Simulation summary

Q: What does GGA-PBEsol give for MoRu₂RhAl₂ [P4mm, No. 99]?
A: The calculated band gap is 0.0 eV.

Q: What does HSE06 give for NiB₄ [R-3m, No. 166] (biaxial ε∥ = -1%, (0001) plane) (remark: without LO-TO splitting)?
A: The highest-frequency Γ mode without LO–TO splitting is 988 cm^-1.

Task: estimate the HSE06 result for LiInS [Cmcm, No. 63].
Answer: formation energy per atom -0.9 eV/atom

Task: estimate the PET-OMat-S (machine-learned potential) result for HfMoNi2Ge4 [P4mm].
Answer: average volume per atom 15 Å3/atom

Task: estimate the r²SCAN result for triiron aluminide [Fm-3m, No. 225] (+2% equibiaxial strain in (001), other strain components zero).
Answer: min. optical phonon freq. at Γ (imag. as negative) 155.4 cm^-1

Q: What does r²SCAN give for CuBSSe [Cc, No. 9]?
A: The bulk elastic modulus is 109 GPa.

Task: estimate the r²SCAN result for MgSc₃Ir₂ [P4/mmm, No. 123].
Answer: density of states within about 0.2 eV of the Fermi energy 0.383 states/eV per atom, isotropically averaged Drude plasma energy 3.993 eV, in-plane Drude plasma frequency 3.721 eV, Drude plasma frequency for light polarized along c 4.487 eV, product of resistivity and electron mean free path, averaged over directions 18.91 10⁻¹⁶ Ω m² and product of resistivity and electron mean free path in the ab plane 23.21 10⁻¹⁶ Ω m²

Q: What does SevenNet-l3i5 (machine-learned potential) give for NbRh₂Hg [I4/mmm, No. 139] (remark: doubtful: it relaxed to a cell whose proportions differ from the given one's by over 8%; without LO-TO splitting)?
A: The highest-frequency Γ mode without LO–TO splitting is 166 cm^-1.